DFT results

RPBE//rev-vdW-DF2 run on dissociation of adsorbed NiCl₂ into adsorbed NiCl and Cl on CH₃-precovered Ni/Si-terminated NiSi(111) (5.2 CH₃/nm²), 1.16 nm² cell (remark: the layer rearranges into a higher form than its reference, and a lower one may exist; it may split as it lands; the barrier may be too high, as the path starts above the reactants' lowest state) finished: forward barrier Ea,fwd, referenced to the adsorbed reactant = 0.48 eV
RPBE//rev-vdW-DF2 run on the reaction Ta(CH3)3Cl2* → Ta(CH3)3Cl* + Cl* on Si-terminated TaSi2(10-12) precovered with 13.8 H per nm², 1.53 nm² cell (remark: the surface itself rearranges; the reactant is unbound in this method, so this means little) finished: forward barrier Ea,fwd, referenced to the adsorbed reactant = 1.26 eV
rev-vdW-DF2 run on dissociation step c-CH(O)CHCHCHCH(ad) → c-C5H5(ad) + O(ad) on rhodium (100) (remark: this method missed its lab check) finished: forward barrier Ea,fwd, referenced to the adsorbed reactant = 0.69 eV
optB88-vdW//rev-vdW-DF2 run on reaction Al(Me-amd)(CH3)* → Al(CH3)* + Me-amd* on Al/Cu-terminated θ-CuAl2(101), Me-amd: N,N'-dimethylacetamidinate (remark: the same calculation in rev-vdW-DF2 missed its lab check) finished: forward barrier Ea,fwd, referenced to the adsorbed reactant = 0.53 eV
rev-vdW-DF2 run on the reaction Ir(hfac)(CO)2* → Ir(CF3C(O)CC(CF3)O)(CO)2* + H* on Ir(111) precovered with 6.2 CH3 per nm², 1.61 nm² cell, hfac: hexafluoroacetylacetonate (remark: this method missed its lab check on clean surfaces' barriers; the barrier may be too high, as the path starts above the reactants' lowest state) finished: forward barrier Ea,fwd, referenced to the adsorbed reactant = 2.25 eV, transition-state energy relative to the gas-phase reactant = 0.47 eV, ETS(covered) − ETS(clean), both relative to the gas phase = 2.26 eV
optB88-vdW//rev-vdW-DF2 run on reaction Al(iPr-amd)Cl2* → Al(iPr-amd)Cl* + Cl* on Al-terminated NiAl(100), iPr-amd: N,N'-diisopropylacetamidinate (remark: the same calculation in rev-vdW-DF2 missed its lab check) finished: forward barrier Ea,fwd, referenced to the adsorbed reactant = 0.37 eV, transition-state energy relative to the gas-phase reactant = -2.39 eV
optB88-vdW//rev-vdW-DF2 run on reaction NiCp(NO)* → Ni(cyclo[CCHCHCHCH])(NO)* + H* on Ni-terminated δ-Ni2Si(100) (axes b < a < c) precovered with 4.8 I per nm², 1.05 nm² cell (remark: the same calculation in rev-vdW-DF2 missed its lab check on clean surfaces' barriers) finished: forward barrier Ea,fwd, referenced to the adsorbed reactant = 1.31 eV, transition-state energy relative to the gas-phase reactant = -0.20 eV
RPBE//rev-vdW-DF2 run on the reaction CH3CH(CH3)OH* → CH3CH(CH3)O* + H* on Mo(110) precovered with 1.1 PhMe per nm², 1.75 nm² cell finished: forward barrier Ea,fwd, referenced to the adsorbed reactant = 0.41 eV
rev-vdW-DF2 run on CHOH* → HCO* + H* on Si-terminated ZrSi₂(021) (c < a < b) (remark: this method missed its lab check) finished: forward barrier Ea,fwd, referenced to the adsorbed reactant = 0.49 eV
r2SCAN+rVV10//rev-vdW-DF2 run on reaction Si2Cl6* → SiCl2SiCl3* + Cl* on Si-terminated tetragonal MoSi2(112) precovered with 3.0 (Cp) per nm², 1.65 nm² cell (remark: the same calculation in rev-vdW-DF2 missed its lab check on clean surfaces' barriers; the layer rearranges into a higher form than its reference, and a lower one may exist; the search may have missed a lower arrangement of the layer) finished: forward barrier Ea,fwd, referenced to the adsorbed reactant = 1.14 eV, transition-state energy relative to the gas-phase reactant = 0.51 eV
optB88-vdW//rev-vdW-DF2 run on elementary step cyclo[CH₂CH₂CH₂CH₂CH₂CH]* → cyclo[CH₂CH₂CH₂CH₂CHCH]* + H* on the Al/Ru-terminated RuAl(110) surface (remark: the same calculation in rev-vdW-DF2 missed its lab check) finished: forward barrier Ea,fwd, referenced to the adsorbed reactant = 0.09 eV
RPBE//rev-vdW-DF2 run on loss of one I atom from adsorbed SiCl₂I to the Co/Si-terminated CoSi₂(110) surface, leaving SiCl₂* and I* finished: forward barrier Ea,fwd, referenced to the adsorbed reactant = 0.13 eV
rev-vdW-DF2 run on elementary step SiCl₄* → SiCl₃* + Cl* on the Co/Si-terminated CoSi(100) surface precovered by 1.3 iPr-amd nm⁻², 1.56 nm² cell, iPr-amd: N,N'-diisopropylacetamidinate (remark: this method missed its lab check on clean surfaces' barriers; DFT didn't follow the whole path) finished: forward barrier Ea,fwd, referenced to the adsorbed reactant = 0.48 eV
rev-vdW-DF2 run on reaction Al(N(CH₃)₂)(CH₃)₂* → Al(CH₃)₂* + N(CH₃)₂* on Al-terminated D023-ZrAl₃(110) (remark: this method missed its lab check) finished: forward barrier Ea,fwd, referenced to the adsorbed reactant = 0.96 eV, transition-state energy relative to the gas-phase reactant = -1.02 eV
rev-vdW-DF2 run on the reaction Hf(N(CH3)2)(NH2)(Cp)* → Hf(N(CH3)2)(Cp)* + NH2* on Hf/N-terminated HfN(100) (remark: this method missed its lab check) finished: forward barrier Ea,fwd, referenced to the adsorbed reactant = 1.12 eV
rev-vdW-DF2 run on decomposition of adsorbed SiF(CH₃)₃ to adsorbed SiF(CH₃)₂ and adsorbed CH₃ on the W(110) surface (remark: this method missed its lab check; a lower path, on which other bonds change too, may exist; only an estimate, as no saddle converged) finished: forward barrier Ea,fwd, referenced to the adsorbed reactant = 1.27 eV, transition-state energy relative to the gas-phase reactant = 0.73 eV
RPBE//rev-vdW-DF2 run on the reaction SiH2Br2* → SiH2Br* + Br* on Si/Ti-terminated C54-TiSi2(131) (axes a < b < c) (remark: an adsorbate has partly split; it probably has a faster way to split) finished: forward barrier Ea,fwd, referenced to the adsorbed reactant = 0.08 eV
optB88-vdW//rev-vdW-DF2 run on cleavage of SiH₃Cl* into SiH₃* + Cl* on a tetragonal WSi₂(112) slab terminated by Si and pre-covered by 4.8 CH₃ per nm², 1.24 nm² cell (remark: the same calculation in rev-vdW-DF2 missed its lab check on clean surfaces' barriers; the barrier may be too high, as the path starts above the reactants' lowest state; the surface itself rearranges; the layer rearranges into a higher form than its reference, and a lower one may exist; DFT didn't follow the whole path) finished: forward barrier Ea,fwd, referenced to the adsorbed reactant = 1.53 eV, reverse activation barrier from the separately adsorbed products = 1.18 eV, transition-state energy relative to the gas-phase reactant = 1.22 eV
rev-vdW-DF2 run on reaction HCl* → Cl* + H* on Al-terminated γ-TiAl(110) precovered with 11.0 Cl per nm², 1.37 nm² cell (remark: this method missed its lab check on clean surfaces' barriers; the surface itself rearranges; the layer rearranges into a lower form than its reference; the layer has a lower arrangement that the search missed; counts from the reactant's rearranged layer; the top may be too high, as its layer is in a higher form than the reactant's; may include a further rebuilding of the surface; the layer is metastable) finished: forward barrier Ea,fwd, referenced to the adsorbed reactant = 2.11 eV